Calculated properties

| Formula | Space group | Case | Functional | Remark | Result | observed |
|---|---|---|---|---|---|---|
| rock-salt VC | Fm-3m | - | DFT (PBEsol) | - | elastic modulus C44 191.8 GPa; Poisson's ratio (Voigt–Reuss–Hill average) 0.220; aggregate compressional wave velocity VP 10.23 km/s; polycrystalline transverse sound velocity 6.128 km/s; Debye temperature from elastic constants 977.1 K | Poisson's ratio 0.22 (298 K) |
| Nb4CrC2N3 | P-6m2 | - | PET-OMat-S (machine-learned potential) | - | elastic modulus C44 192.7 GPa | - |
| Ca₂ZrPbO₆ | P4/mmm | - | MACE-MPA-0 (machine-learned potential) | - | elastic modulus C44 46.13 GPa; Poisson's ratio (Voigt–Reuss–Hill average) 0.302; aggregate compressional wave velocity VP 6.513 km/s; polycrystalline transverse sound velocity 3.469 km/s; Debye temperature from elastic constants 469.5 K | - |
| ScFe₅ | P6/mmm | - | MACE-MPA-0 (machine-learned potential) | - | elastic modulus C44 80.62 GPa; Poisson's ratio (Voigt–Reuss–Hill average) 0.236; aggregate compressional wave velocity VP 5.906 km/s; polycrystalline transverse sound velocity 3.472 km/s; Debye temperature from elastic constants 480.1 K | - |
| Ge₃Si | P4̄m2 | - | revPBE | - | elastic modulus C44 65.01 GPa; Poisson's ratio (Voigt–Reuss–Hill average) 0.178; theoretical Vickers hardness (Hv, empirical model) 7.751 GPa; aggregate compressional wave velocity VP 5.548 km/s; polycrystalline transverse sound velocity 3.473 km/s; Debye temperature from elastic constants 394.8 K | - |
| diamond-structure Pb | Fd-3m | - | DFT (PBEsol) | - | elastic modulus C44 13.42 GPa; Poisson's ratio (Voigt–Reuss–Hill average) 0.367; aggregate compressional wave velocity VP 2.253 km/s; polycrystalline transverse sound velocity 1.032 km/s; Debye temperature from elastic constants 100.4 K | Pb (Fm-3m): Poisson's ratio 0.44 (cast), longitudinal speed of sound 2050 m/s (293 K, bulk), transverse speed of sound 700 m/s (rolled); Pb (fcc, Fm-3m): Debye temperature 88 K |
| InGa₃TeSe₃ | P3m1 | - | PBE+D3(BJ) | doubtful | elastic modulus C44 10.08 GPa; Poisson's ratio (Voigt–Reuss–Hill average) 0.292 | - |
| Sb₂Te₃ | R3̄m | - | PBE+D3(BJ) | - | elastic modulus C44 36.78 GPa | - |
| Zn₃SeTe₂ | P3m1 | - | MACE-MPA-0 (machine-learned potential) | - | elastic modulus C44 18.54 GPa; Poisson's ratio (Voigt–Reuss–Hill average) 0.304; aggregate compressional wave velocity VP 3.777 km/s; polycrystalline transverse sound velocity 2.003 km/s; Debye temperature from elastic constants 220.0 K | - |
| HfZrN₂ | P4/mmm | - | PET-OMat-S (machine-learned potential) | - | elastic modulus C44 101.5 GPa; Poisson's ratio (Voigt–Reuss–Hill average) 0.274; aggregate compressional wave velocity VP 6.371 km/s; polycrystalline transverse sound velocity 3.555 km/s; Debye temperature from elastic constants 516.3 K | - |
| Co2Ni3Si10 | R-3m | - | MACE-MPA-0 (machine-learned potential) | - | elastic modulus C44 53.29 GPa | - |
| InAlN₂ | P3m1 | - | MACE-MPA-0 (machine-learned potential) | - | elastic modulus C44 51.70 GPa; Poisson's ratio (Voigt–Reuss–Hill average) 0.308; theoretical Vickers hardness (Hv, empirical model) 9.709 GPa; aggregate compressional wave velocity VP 6.599 km/s; polycrystalline transverse sound velocity 3.475 km/s; Debye temperature from elastic constants 489.0 K | - |
| WC-type VN | - | - | WC | - | elastic modulus C44 288.0 GPa | - |
| MgGeN2 | R3m | - | PET-MAD-S 1.6 (machine-learned potential) | - | elastic modulus C44 65.64 GPa; Poisson's ratio (Voigt–Reuss–Hill average) 0.250; aggregate compressional wave velocity VP 7.527 km/s; polycrystalline transverse sound velocity 4.347 km/s; Debye temperature from elastic constants 628.7 K | - |
| MnH₂O₂ | P3̄m1 | constrained to the MgH₂O₂ lattice | r2SCAN+rVV10 | - | elastic modulus C44 39.59 GPa; maximum spin magnetic moment on a single atom 4.535 μ_B; Poisson's ratio (Voigt–Reuss–Hill average) 0.322 | unstrained MnH2O2 (trigonal, P-3m1): ordered moment 4.9 μB (for Mn, 4.2 K) |
| LiInTe₂ | R3̄m | - | SevenNet-l3i5 (machine-learned potential) | - | elastic modulus C44 11.34 GPa; Poisson's ratio (Voigt–Reuss–Hill average) 0.320; aggregate compressional wave velocity VP 2.932 km/s; polycrystalline transverse sound velocity 1.508 km/s; Debye temperature from elastic constants 165.9 K | - |
| ScSbSe2Te | R3m | - | PET-MAD-S 1.6+D3(BJ) (machine-learned potential) | - | elastic modulus C44 23.75 GPa; Poisson's ratio (Voigt–Reuss–Hill average) 0.233 | - |
| TaNbN2 | P4/mmm | - | PET-OMat-S (machine-learned potential) | - | elastic modulus C44 17.20 GPa; Poisson's ratio (Voigt–Reuss–Hill average) 0.395 | - |
| MgNiTi₂O₆ | R3 | - | SevenNet-l3i5+D3(BJ) (machine-learned potential) | - | elastic modulus C44 69.79 GPa; Poisson's ratio (Voigt–Reuss–Hill average) 0.314; aggregate compressional wave velocity VP 7.785 km/s; polycrystalline transverse sound velocity 4.052 km/s; Debye temperature from elastic constants 621.5 K | - |
| LiBiO₃ | R3̄c | - | SevenNet-0 (machine-learned potential) | - | elastic modulus C44 59.06 GPa; Poisson's ratio (Voigt–Reuss–Hill average) 0.278; aggregate compressional wave velocity VP 4.915 km/s; polycrystalline transverse sound velocity 2.727 km/s; Debye temperature from elastic constants 387.8 K | - |
| rock-salt TiN | Fm3̄m | - | AM05 | - | elastic modulus C44 167.7 GPa | C44 163 GPa (cubic) |
| InGa₅As₅Sb | P3m1 | - | MACE-MPA-0 (machine-learned potential) | - | elastic modulus C44 22.76 GPa; Poisson's ratio (Voigt–Reuss–Hill average) 0.287; theoretical Vickers hardness (Hv, empirical model) 4.014 GPa; aggregate compressional wave velocity VP 4.153 km/s; polycrystalline transverse sound velocity 2.272 km/s; Debye temperature from elastic constants 255.3 K | - |
| BaAlGe | P6̄m2 | - | PET-MAD-S 1.6 (machine-learned potential) | - | elastic modulus C44 33.83 GPa; Poisson's ratio (Voigt–Reuss–Hill average) 0.213; aggregate compressional wave velocity VP 4.620 km/s; polycrystalline transverse sound velocity 2.790 km/s; Debye temperature from elastic constants 301.3 K | - |
| Al₃PAs₂ | P3m1 | - | MACE-MPA-0 (machine-learned potential) | - | elastic modulus C44 33.40 GPa | - |
| TaVC₂ | P3m1 | - | PET-OMat-S (machine-learned potential) | - | elastic modulus C44 72.35 GPa; Poisson's ratio (Voigt–Reuss–Hill average) 0.363; aggregate compressional wave velocity VP 5.718 km/s; polycrystalline transverse sound velocity 2.648 km/s; Debye temperature from elastic constants 381.7 K | - |
| SrCaCu₂S₄ | P4/mmm | - | SevenNet-l3i5 (machine-learned potential) | - | elastic modulus C44 18.93 GPa | - |
| Cs₂MoCl₆ | Fm3̄m | - | DFT (PBEsol) | - | elastic modulus C44 7.33 GPa; maximum spin magnetic moment on a single atom 1.602 μ_B; Poisson's ratio (Voigt–Reuss–Hill average) 0.295; aggregate compressional wave velocity VP 2.313 km/s; polycrystalline transverse sound velocity 1.247 km/s; Debye temperature from elastic constants 134.4 K | - |
| BiPTe₂ | P3m1 | constrained to the BiAsTe₂ lattice | PBE+D3(BJ) | doubtful | elastic modulus C44 32.66 GPa; Poisson's ratio (Voigt–Reuss–Hill average) 0.213 | - |
| PtCd₂ | Fm3̄m | - | DFT (PBEsol) | - | elastic modulus C44 15.76 GPa | - |
| Zn₃STe₂ | P3m1 | - | PET-OMAD-S+D3(BJ) (machine-learned potential) | - | elastic modulus C44 21.80 GPa; Poisson's ratio (Voigt–Reuss–Hill average) 0.314; aggregate compressional wave velocity VP 4.126 km/s; polycrystalline transverse sound velocity 2.150 km/s; Debye temperature from elastic constants 247.9 K | - |
| Ga₄P₃As | I4̄2m | - | GFN1-xTB (tight binding) | - | elastic modulus C44 45.45 GPa; Poisson's ratio (Voigt–Reuss–Hill average) 0.270; theoretical Vickers hardness (Hv, empirical model) 5.417 GPa; aggregate compressional wave velocity VP 5.292 km/s; polycrystalline transverse sound velocity 2.971 km/s; Debye temperature from elastic constants 347.1 K | - |
| CsLuF4 | R-3m | on the lattice of RbLuF4 | PET-MAD-S 1.6 (machine-learned potential) | - | elastic modulus C44 33.82 GPa; Poisson's ratio (Voigt–Reuss–Hill average) 0.363; aggregate compressional wave velocity VP 4.249 km/s; polycrystalline transverse sound velocity 1.971 km/s; Debye temperature from elastic constants 260.6 K | - |